1. monoclinic lanthanum phosphate: r2SCAN electronic permittivity 3.34, ionic permittivity 8.70, refractive index 1.83, birefringence 0.059, reflectance below the gap 0.086, electronic polarisability 8.08 Å³ per formula unit [experiment: refractive index = 1.785 (monazite, at 589 nm, least principal value)]
2. Er2V2O7 [Fd-3m]: r2SCAN+U and HSE06 electronic permittivity 5.50, ionic permittivity 123, refractive index 2.35, birefringence 0.000, reflectance below the gap 0.162, electronic polarisability 17.6 Å³ per formula unit
3. KInW2O8 [P-3m1]: r2SCAN electronic permittivity 2.82, ionic permittivity 3.35, refractive index 1.68, birefringence 0.035, reflectance below the gap 0.064, electronic polarisability 19.3 Å³ per formula unit
4. rhombohedral Ba₃LaTa₃O₁₂ [#160]: r2SCAN (remark: has imaginary modes) electronic permittivity 4.71, refractive index 2.17, birefringence 0.068, reflectance below the gap 0.136, electronic polarisability 34.9 Å³ per formula unit, highest polar longitudinal frequency 856 cm-1 [experiment: Ba3LaTa3O12 (phase not stated): refractive index = 2.161 (at 589 nm, middle principal value)]
5. trigonal In₂HfF₆ [#164]: HSE06 electronic permittivity 3.65, refractive index 1.91, birefringence 0.439, reflectance below the gap 0.098, electronic polarisability 20.2 Å³ per formula unit
6. Ge2P2S6 [Pc]: HSE06 electronic permittivity 6.03, refractive index 2.46, birefringence 0.257, reflectance below the gap 0.177, electronic polarisability 34.1 Å³ per formula unit
7. rhombohedral NbSb₃(PO₄)₆ [#146]: HSE06 electronic permittivity 3.02, refractive index 1.74, birefringence 0.025, reflectance below the gap 0.073, electronic polarisability 45.3 Å³ per formula unit
8. monoclinic Sr₂YMoO₆ [#12]: HSE06 electronic permittivity 4.34, refractive index 2.08, birefringence 0.011, reflectance below the gap 0.123, electronic polarisability 17.6 Å³ per formula unit
9. monoclinic ZnTiAs₂O₆ [#8]: r2SCAN electronic permittivity 4.24, ionic permittivity 6.70, refractive index 2.06, birefringence 0.219, reflectance below the gap 0.120, electronic polarisability 16.9 Å³ per formula unit
10. cubic TiFeRuSi [#216]: r2SCAN electronic permittivity 26.0, ionic permittivity 25.6, refractive index 5.10, birefringence 0.000, reflectance below the gap 0.452, electronic polarisability 10.5 Å³ per formula unit
11. orthorhombic barium zincate [#62]: r2SCAN electronic permittivity 3.96, ionic permittivity 9.92, refractive index 1.99, birefringence 0.076, reflectance below the gap 0.109, electronic polarisability 7.73 Å³ per formula unit
12. MoSi2-type OsAl₂: r2SCAN electronic permittivity 15.4, ionic permittivity 14.7, refractive index 3.92, birefringence 0.124, reflectance below the gap 0.353, electronic polarisability 8.18 Å³ per formula unit